Computed values

- AlB2-type ScZn2: PBEsol density of states N(E) averaged over approximately EF ± 0.2 eV 0.711 states/eV per atom, mean Fermi speed 4.670 10⁵ m/s
- BaCa2Zn [P4/mmm]: LDA density of states N(E) averaged over approximately EF ± 0.2 eV 1.113 states/eV per atom, mean Fermi speed 2.696 10⁵ m/s
- Sc4NiCu3 [P4/mmm]: HSE06 density of states N(E) averaged over approximately EF ± 0.2 eV 0.605 states/eV per atom
- MoPtNi2 [Pmm2]: HSE12s density of states N(E) averaged over approximately EF ± 0.2 eV 0.435 states/eV per atom, mean Fermi speed 5.595 10⁵ m/s
- Mg4ScAg [P4/mmm]: HSE06 density of states N(E) averaged over approximately EF ± 0.2 eV 0.440 states/eV per atom
- BaAs2 [P21/m], in the unit cell of CaAs2: r²SCAN (remark: doubtful: a control may not isolate what it is meant to, or may not be quite as described) density of states N(E) averaged over approximately EF ± 0.2 eV 0.142 states/eV per atom
- SrAlO3 [Pm-3m], [110]–[001] shear strain: +3%: PBEsol density of states N(E) averaged over approximately EF ± 0.2 eV 0.747 states/eV per atom, energy difference ΔE with respect to the unstrained lattice 1.956 meV/atom, shear stress component 2.057 GPa
- hexagonal vanadium disilicide: r2SCAN+rVV10 density of states N(E) averaged over approximately EF ± 0.2 eV 0.541 states/eV per atom
- Ba2ZrNbO6 [Fm-3m], 6 GPa: HSE06 density of states N(E) averaged over approximately EF ± 0.2 eV 0.185 states/eV per atom
- ordered Sn0.5Ge0.25Si0.25 [Fmm2], -1% (100) biaxial strain: PBEsol density of states N(E) averaged over approximately EF ± 0.2 eV 0.120 states/eV per atom, energy difference ΔE with respect to the unstrained lattice 1.318 meV/atom, direction-averaged in-plane stress σip (positive for tension) -0.740 GPa
- TaWRu6 [P4/mmm]: HSE06 density of states N(E) averaged over approximately EF ± 0.2 eV 0.806 states/eV per atom
- Mg4RhCu3 [P4/mmm]: PBEsol density of states N(E) averaged over approximately EF ± 0.2 eV 0.427 states/eV per atom
- NiSe2 [P-3m1], +2.4% biaxial strain in the (0001) plane, other dimensions held: vdW-DF-cx density of states N(E) averaged over approximately EF ± 0.2 eV 0.513 states/eV per atom, mean Fermi speed 4.698 10⁵ m/s, energy difference ΔE with respect to the unstrained lattice 13.73 meV/atom, direction-averaged in-plane stress σip (positive for tension) 4.684 GPa
- Ti2ZnN [P63/mmc], [1-100] axis strained uniaxially by +1.2%: PBEsol density of states N(E) averaged over approximately EF ± 0.2 eV 0.510 states/eV per atom, energy difference ΔE with respect to the unstrained lattice 1.471 meV/atom, uniaxial normal stress (compression negative) 3.273 GPa
- ScV3O6 [R3]: r²SCAN density of states N(E) averaged over approximately EF ± 0.2 eV 0.341 states/eV per atom, electron spin polarization in an energy window around EF 100 %, largest atomic spin magnetic moment 1.669 μ_B
- Pt3Pd3GeSi2 [P-62m]: HSE03+SOC density of states N(E) averaged over approximately EF ± 0.2 eV 0.159 states/eV per atom
- Ba2TaSnO6 [P4/mmm], [110] axis strained uniaxially by -1.5%: PBEsol density of states N(E) averaged over approximately EF ± 0.2 eV 0.117 states/eV per atom, energy difference ΔE with respect to the unstrained lattice 2.136 meV/atom, uniaxial normal stress (compression negative) -3.171 GPa
- Ti3AgGa2 [P4/mmm]: r2SCAN+D3(BJ) density of states N(E) averaged over approximately EF ± 0.2 eV 0.831 states/eV per atom
- ZrNbAl4 [F-43m], +1% (001) biaxial strain: LDA density of states N(E) averaged over approximately EF ± 0.2 eV 0.397 states/eV per atom
- W2Ti2CuAl3 [P4mm]: rMS-RPBEl density of states N(E) averaged over approximately EF ± 0.2 eV 0.913 states/eV per atom
- In4PSb3 [P3m1]: PBEsol density of states N(E) averaged over approximately EF ± 0.2 eV 0.056 states/eV per atom, G_Hill 21.05 GPa, Hill Young's modulus EH 54.86 GPa, C11 75.46 GPa, C12 35.11 GPa, C13 26.38 GPa
- Ni2Co3Pd [P-6m2]: HISS (remark: doubtful: the run may have ended in a false, metastable or unconverged electronic or spin state) density of states N(E) averaged over approximately EF ± 0.2 eV 0.325 states/eV per atom, electron spin polarization in an energy window around EF -24.89 %, largest atomic spin magnetic moment 2.147 μ_B
- dititanium carbide [P-31m], in the unit cell of W2C: HSE06 density of states N(E) averaged over approximately EF ± 0.2 eV 0.733 states/eV per atom
- Zr3STe5 [P3m1]: rVV10 density of states N(E) averaged over approximately EF ± 0.2 eV 0.288 states/eV per atom, G_Hill 18.62 GPa, Hill Young's modulus EH 46.43 GPa, C11 75.22 GPa, C12 18.01 GPa, C13 14.97 GPa